First-principles data

ordered ZnS₀.₅Se₀.₅ [P4̄m2], +2.4% (001) biaxial strain, out-of-plane dimension fixed; optB88-vdW; strain energy 10.46 meV per atom; mean biaxial stress (tension positive) 3.023 GPa
ordered Mg₀.₅Cd₀.₅S [R3m], +0.75% (0001) biaxial strain; GGA-PBEsol; strain energy 0.789 meV per atom; mean biaxial stress (tension positive) 0.750 GPa
magnesium metasilicate [C2/m], +2.4% (001) biaxial strain; optB88-vdW; strain energy 10.35 meV per atom; mean biaxial stress (tension positive) 6.483 GPa
LiZnN [F-43m], +0.5% uniaxial strain along [111]; GGA-PBEsol; strain energy 0.107 meV per atom; axial stress under uniaxial loading (tensile positive) 0.937 GPa
RbCaSbI₆ [P312], +0.75% (0001) biaxial strain; r²SCAN+D4; strain energy 0.342 meV per atom; mean biaxial stress (tension positive) 0.162 GPa
zirconium monotelluride [P6̄m2], ε = +1.5% along [112̄0], all other strain components zero; CHGNet 0.3.0 (machine-learned potential) (remark: doubtful: it relaxed to a cell whose proportions differ from the given one's by over 8%); strain energy 2.187 meV per atom; axial stress under uniaxial loading (tensile positive) 1.778 GPa
ordered Cs₀.₂₅Rb₀.₅K₀.₂₅H [P4/mmm], -1.5% (001) biaxial strain; N12; strain energy 1.409 meV per atom; mean biaxial stress (tension positive) -0.444 GPa
ordered AuIn₀.₅Al₀.₅SSe [C2], -1% (010) biaxial strain; GGA-PBEsol; strain energy 0.860 meV per atom; mean biaxial stress (tension positive) -0.581 GPa
In₂C₃N₆ [C2/m], uniaxial strain ε = -3% along [100]; r2SCAN meta-GGA; strain energy 2.418 meV per atom; axial stress under uniaxial loading (tensile positive) -2.213 GPa
Be2SnGeP4 [I-4], -1.5% biaxial strain in the (001) plane; GGA-PBEsol; strain energy 4.062 meV per atom; mean biaxial stress (tension positive) -2.409 GPa
sinoite (disilicon dinitride oxide), -1.5% (010) biaxial strain; PET-OMAD-S (machine-learned potential); strain energy 5.241 meV per atom; mean biaxial stress (tension positive) -4.598 GPa
rock-salt magnesium selenide [Fm3̄m], +4.5% (110) biaxial strain, out-of-plane dimension fixed; r2SCAN meta-GGA; strain energy 38.14 meV per atom; mean biaxial stress (tension positive) 6.085 GPa
AlBP2 [Pmn21], +0.8% uniaxial strain along [001]; r2SCAN meta-GGA; strain energy 0.673 meV per atom; axial stress under uniaxial loading (tensile positive) 1.784 GPa
Sb2S2Te [R-3m], +1.5% biaxial strain in the (0001) plane, other dimensions held; r²SCAN+D3(BJ); strain energy 4.175 meV per atom; mean biaxial stress (tension positive) 1.666 GPa
V₂MoO₈ [Cmm2], -1% (001) biaxial strain; r2SCAN meta-GGA; strain energy 2.580 meV per atom; mean biaxial stress (tension positive) -3.097 GPa
Cs₂WO₂S₂ [C2/c], -2.25% (001) biaxial strain; r²SCAN+rVV10+SOC; strain energy 4.304 meV per atom; mean biaxial stress (tension positive) -1.149 GPa